Q: What does RPBE on r2SCAN geometries give for yttrium in place of an titanium atom in amorphous TiSi (arithmetic mean over sites) (remark: not checked against measurements; a learned potential made the glass; some hops end in hardly any well; sites were chosen for an easy hop of the host's atom)?
A: The barrier to hop into a neighbouring Ti vacancy is 0.71 eV and the activation energy of the vacancy hop relative to Ti's own (barrier difference less binding) is -0.76 eV.